Relaxed structures from a DFT study of Mg on Si's site next to interstitial K in SiO2 (P3221)

They can include metastable forms, forms that only their symmetry keeps from distorting, and reference structures, such as a clean host or a free molecule. Many lattices were held, and may come from another functional. Learned potentials proposed many of the starting structures, and made any amorphous part.

A supercell with the defect (1 K, 1 Mg, 96 O and 47 Si atoms, net moment 1 μB), relaxed in HSE06:
145
Lattice="-12.2981 4.2602 0 -2.4596 -12.7805 0 7.3788 4.2602 10.8321" pbc="T T T"
Si -1.124 -2.006 0.006
Si -8.556 2.351 0.091
Si -11.065 -2.153 0.172
O -12.017 -5.923 0.342
O -2.098 -6.123 0.454
O -6.795 -5.951 0.482
O -4.63 -10.362 0.574
O -4.537 -1.727 0.575
O -12.011 2.584 0.707
O -7.109 2.604 0.747
O -9.612 -1.909 0.8
O -8.993 -7.098 1.108
O -7.022 -2.237 1.129
O -4.642 1.739 1.09
O -2.14 -10.826 1.171
O -4.468 -6.725 1.191
O -2.127 -2.526 1.159
O -9.582 1.833 1.217
Mg -10.856 -7.022 1.345
O -12.086 -2.641 1.342
Si -3.629 -10.763 1.767
Si -5.95 -6.473 1.77
Si -1.295 -6.512 1.788
Si -3.583 -2.237 1.774
Si -6.039 2.048 1.821
Si -8.437 -2.144 1.869
Si -11.052 1.998 1.873
O -11.571 0.545 2.348
O -6.484 -7.843 2.417
O -4.117 -3.596 2.449
O -1.593 0.616 2.443
O -6.538 0.68 2.491
O -9.439 4.778 2.47
O -1.927 -7.788 2.561
O -10.082 -5.653 2.633
O -8.593 -3.526 2.645
K -0.187 -9.57 2.813
O -1.293 -5.298 2.835
O -3.727 -9.633 2.93
O -5.978 -5.345 2.921
O -3.516 -1.1 2.914
O -8.486 -0.955 2.951
O -5.864 3.15 2.972
O 1.203 -1.339 3.197
Si -9.551 -4.435 3.537
Si -0.17 -4.362 3.518
Si -7.375 -8.498 3.595
Si -5.069 -4.203 3.599
Si -2.532 -0.025 3.594
Si -7.503 0.108 3.646
Si -2.876 -8.501 3.675
Si 2.098 -0.068 3.69
O -10.812 -3.532 4.119
O -5.989 -3.045 4.223
O -8.297 -7.416 4.324
O -3.432 1.107 4.294
O -8.401 1.277 4.281
O -3.798 -7.392 4.353
O -0.958 -3.259 4.369
O 1.116 1.057 4.38
O 0.786 -5.252 4.456
O -1.629 -0.732 4.721
O -3.96 3.63 4.719
O -1.908 -9.21 4.783
O -4.199 -4.846 4.801
O -6.602 -0.571 4.8
O -8.755 -4.905 4.858
O -9.188 3.722 4.875
Si 1.305 -6.577 5.197
Si -1.121 -2.076 5.442
Si -6.077 -1.963 5.417
Si -3.57 2.242 5.427
Si -8.528 2.384 5.446
Si -8.446 -6.342 5.502
Si -3.68 -6.216 5.46
Si 1.119 2.212 5.501
O -2.151 -6.02 5.926
O -9.58 -1.985 5.887
O 2.638 2.496 5.987
O -4.631 -1.755 6.091
O 0.292 -1.753 6.138
O -7.074 2.687 6.07
O -2.171 2.488 6.184
O -7.077 -6.19 6.318
O 0.238 -6.982 6.35
O -7.093 -2.497 6.548
O -4.664 1.774 6.512
O -7.179 5.984 6.481
O -2.185 -2.562 6.559
O 2.818 -2.45 6.615
O -4.548 -6.69 6.727
O 0.251 1.805 6.782
Si -1.145 -6.564 7.069
Si -8.584 -2.301 7.117
Si 3.68 1.998 7.132
Si -3.624 -2.291 7.234
Si 1.356 -2.246 7.24
Si -6.096 2.059 7.188
Si -5.997 -6.615 7.42
Si -1.219 2.042 7.401
O -1.787 -7.857 7.776
O 0.934 -3.697 7.79
O 3.159 0.64 7.82
O -6.701 0.682 7.759
O -9.034 -3.656 7.856
O -4.191 -3.648 7.906
O -1.716 0.67 8.055
O -3.927 4.743 8.066
O -0.959 -5.428 8.202
O 3.673 -5.327 8.157
O 3.804 3.124 8.279
O -3.499 -1.184 8.392
O 1.361 -1.151 8.431
O -5.95 3.108 8.402
O -1.154 3.2 8.523
O -5.949 -5.506 8.582
Si -0.041 -4.311 8.903
Si -7.677 0.026 8.868
Si 2.3 -8.563 8.971
Si 2.288 0.025 9.03
Si -0.155 4.358 9.038
Si -5.107 -4.241 9.103
Si -4.995 4.17 9.138
Si -2.634 -0.073 9.154
O -0.921 -3.097 9.511
O 1.345 -7.435 9.608
O -6.175 -3.174 9.643
O 3.695 -3.097 9.554
O 1.369 1.172 9.692
O -5.897 5.372 9.71
O -1.035 5.509 9.747
O -3.614 0.993 9.848
O -6.79 -0.645 10.016
O 0.803 -4.933 10.121
O 5.668 3.577 10.137
O 0.912 3.75 10.085
O 3.276 -0.582 10.158
O -4.11 -4.742 10.302
O -1.644 -0.707 10.267
O -4.204 3.485 10.358
Si -0.873 -2.032 10.728
Si 3.772 -2.002 10.735
Si -6.111 -1.94 10.705
Si 1.294 -6.32 10.767
Si 1.372 2.37 10.775
